The reaction N2H4(g) → N2H3* + H* (dissociative adsorption; N2H3 goes to the In rest atom and H to the In adatom) at an adatom and the nearest rest atom (bare In and bare In) on clean InN(0001)-2×2 with In adatoms (1.30 nm² cell) was studied in transition-state theory on r2SCAN+rVV10 (remark: this method missed its lab check on barriers; its electronic state is in doubt), where its log10 of the rate of crossing the barrier in s⁻¹ (from the gas at 1 Torr, per free site, 550 °C) equals 4.0 and its log10 of the rate of crossing the barrier in s⁻¹ (from the gas at 1 Torr, per free site, 700 °C) equals 3.7.

Within DFT-HSE06, a complex of a substitutional germanium impurity at the aluminum site and an aluminum vacancy defect in wurtzite AlN in No. 186 (charge 0, spin 1, about C1 symmetry, nucleus: Al with 4 N at 1.87 to 1.89 Å, 1.87 Å from the atom with the most spin, the lower in isotropic coupling's size of 2 such) (remark: the isotropic part lacks core polarization) is found to have a principal ²⁷Al hyperfine value (smallest in size) of -12.4 MHz, a principal ²⁷Al hyperfine value (middle in size) of -14.1 MHz and a principal ²⁷Al hyperfine value (largest in size) of -14.5 MHz.

a w-Al0.67Sc0.33N(0001) capacitor (Mo(110) electrodes, shorted, V = 0) (8 cation planes thick, ordered alloy with zigzag chains of the rarer cation, bcc Mo strained to fit the film, single domain, with Y in place of all the outermost cations at its top interface, polarized away from the top interface) was studied in PBEsol on r2SCAN+rVV10 geometries (remark: not checked against measurements; carriers spilled into the film in r2SCAN+rVV10, so barriers and fields reflect a pinned band edge, not the interface), where its out-of-plane electric field in the film (negative if it opposes the polarization) equals 10.0 MV/cm.

Cleavage along the (100) plane of intermetallic Cu3Pd in No. 221 (Cu₃Au-type, interplanar spacing 1.84 Å at the cut, Cu layer exposed on one fracture surface, Cu/Pd mixed layer on the other) was studied in r2SCAN+rVV10 on r2SCAN geometries (remark: not checked against measurements), where its relaxed work of separation (both faces together, in the 1×1 cell) equals 4.09 J/m², its rigid work of separation (both faces together, unrelaxed) equals 4.15 J/m² and its peak traction (in rigid separation, estimated at r2SCAN's peak opening) equals 25.4 GPa.

Within r2SCAN with HSE06 band edges, a substitutional palladium impurity at the lead site in tetragonal PbTiO3 in No. 99 (remark: a further charge may be stable) is found to have a highest stable charge of 1 e and a lowest stable charge of -2 e.

NiCl2(a) + Al(a) → AlCl(a) + NiCl(a) on Ni2Al3(10-11) (Al-terminated) was studied in harmonic transition-state theory on optB88-vdW//rev-vdW-DF2 (remark: the same calculation in rev-vdW-DF2 missed its lab check on barriers; the saddle is only one stage's, and another may be higher; DFT didn't follow the whole path), where its log10 of the forward rate constant in s⁻¹ (200 °C, per site at unit coverages) equals 4.5, its log10 of the forward rate constant in s⁻¹ (300 °C, per site at unit coverages) equals 5.9, its log10 of the forward rate constant in s⁻¹ (400 °C, per site at unit coverages) equals 6.9 and its log10 of the backward rate constant in s⁻¹ (300 °C, per site at unit coverages) equals 6.2.

a single Hf adatom on W(110) was studied in r2SCAN+rVV10, where its distance to the nearest W atom (at the easiest hop's saddle) equals 2.58 Å, its height above the clean surface's outermost atom (at the easiest hop's saddle) equals 2.10 Å, its Bader charge (at the easiest hop's saddle) equals 0.81 e and its magnitude of its Hirshfeld spin moment (at the easiest hop's saddle) equals 0.00 μB.

Within r2SCAN+rVV10//rev-vdW-DF2, the dissociation of BH2N(C(CH3)(NCH(CH3)2))(CH(CH3)2)* into BHN(C(CH3)(NCH(CH3)2))(CH(CH3)2)* and H* on the Co(0001) surface (remark: the same calculation in rev-vdW-DF2 missed its lab check; a lower, chelated state may have been missed; its magnetic state may differ from rev-vdW-DF2's) is found to have an activation barrier from the adsorbed reactant of 0.53 eV.

Within DFT-r2SCAN, an O atom (bonded to 3 In; 3.42 Å from the defect) at interstitial H (charge +1; as a hydroxyl; nearest metals Zn at 2.3 Å, Zn at 2.4 Å, In at 2.6 Å, In at 2.8 Å and In at 2.9 Å) in a-InZnO (In:Zn = 1:3) (remark: not checked against measurements; a learned potential made the glass; without the cell's charged background, about 0.2 eV higher per unit of positive charge; with the core hole its sign may differ) is found to have an initial-state O 1s binding-energy shift (relative to its element's mean in the defect-free film) of -0.24 eV and an initial-state O 1s binding-energy shift (relative to the same atom without the defect) of 0.28 eV.

La on Zr's site next to W on Hf's site in HfZrO4 in Pc (polar orthorhombic phase, Hf and Zr in alternate (001) planes, charge 0, spin 1/2, about C1 symmetry, nucleus: La with 8 O at 2.29 to 2.89 Å, part of the defect, 3.74 Å from the atom with the most spin) was studied in DFT-HSE06 (remark: hardly checked against measurements for such a metal; the isotropic part lacks core polarization), where its principal ¹³⁹La hyperfine value (smallest in size) equals 0.38 MHz, its principal ¹³⁹La hyperfine value (middle in size) equals -0.73 MHz and its principal ¹³⁹La hyperfine value (largest in size) equals -1.42 MHz.

An indium antisite on the phosphorus site in ZB InP (μ_tot(q = 0) = 2 μB, μ_tot(q = -1) = 1 μB) was studied in DD-r2SCAN (remark: from an extrapolated curve; such barriers missed their lab check, and real ones can be far lower), where its classical capture barrier from the configuration-coordinate curves (electron capture at charge 0) equals 0.05 eV and its classical capture barrier from the configuration-coordinate curves (hole capture at charge -1) equals 0.76 eV.

A Ga atom (bonded to 5 O; 2.36 Å from the defect) at an O vacancy holding two H (charge +2; as one H on metal and a hydroxyl; the missing O was bonded to 3 Ga; nearest metals Ga at 1.9 Å, Ga at 2.0 Å, Ga at 2.4 Å, In at 3.3 Å and Ga at 3.3 Å) in a-InGaO (In:Ga = 1:1) was studied in DFT-r2SCAN (remark: such values missed their lab check; a learned potential made the glass), where its quadrupole coupling C_Q of ⁷¹Ga equals 18.7 MHz and its field-gradient asymmetry η equals 0.25.

Within ωB97X-D3(BJ), the reactant complex (RC) for InCl3 + CH3C(O)OH → In(CH3C(O)O)Cl2 + HCl (protolysis, gas phase) (spin-zero state) is found to have an entropy at 298 K and 1 bar relative to the separated reactants of -155.7 J/(mol K) and a total Hirshfeld charge on the first reactant's atoms of -0.19 e.

The etch step (*O)2Si(OH)2 + H2O(g) + H2O(g) → (*O)Si(OH)3 + *OH + H2O(g) (H2O breaking the Si-O back bond, with a second H2O as the proton's relay; once the site has reacted with 1 H2O) on a-Si2N2O slab carrying 1.7 NH2, 3.4 OH and 3.4 NH per nm² of surface (at the Si atom initially coordinated to four O atoms at 1.61, 1.62, 1.64 and 1.65 Å, breaking the 1.65 Å bond, 1.18 nm² supercell) was studied in transition-state theory on r2SCAN+rVV10 (remark: this method missed its lab check on barriers; a higher saddle may lie on the way; its edge-sharing tetrahedra may be unusually reactive; one patch of a glass that a learned potential made; one site of one small amorphous model; the reference surface relaxed to a lower form; the surface is metastable, as it has a lower form), where its log10 of the rate constant of crossing the barrier in s⁻¹ (from the adsorbed state, 25 °C) equals -10.7, its log10 of the rate constant of crossing the barrier in s⁻¹ (from the adsorbed state, 250 °C) equals -0.7 and its log10 of the rate constant of crossing the barrier in s⁻¹ (from the adsorbed state, 600 °C) equals 4.6.

Within a mean-field microkinetic model on optB88-vdW//rev-vdW-DF2 (worse than guessing on published processes), Ni deposited on Ni(111) by thermal ALD, precursor Ni(dmap)2, co-reactant SiH4 (doses: 10 Pa for 2 s then 100 Pa for 10 s, with 5 s purges, dmap: 1-dimethylamino-2-propoxide) (remark: this model missed its lab check; the model has no sink for the precursor's carbon, so any that stays limits growth; self-limited growth, with solid Si favoured; the precursor alone deposits more if its residues can form a compound) is found to have a net Ni growth per cycle (200 °C) of 0.18 atoms/nm².

An O atom (neighbours Ga at 1.85 Å (which has 4 O), Ga at 1.89 Å (4 O), Ga at 1.98 Å (3 O); 3.07 Å from the defect) at an O vacancy (charge 0; the missing O was bonded to 1 Ga and 3 Zn; nearest metals Zn at 1.6 Å, Ga at 1.6 Å, Zn at 1.8 Å, Ga at 3.0 Å and Zn at 3.0 Å) in a-GaZnO (Ga:Zn = 1:1) was studied in HSE06 ΔSCF on r2SCAN geometries (remark: not checked against measurements; a learned potential made the glass), where its core-level O 1s binding-energy shift (relative to its element's mean in the defect-free film) equals 0.38 eV.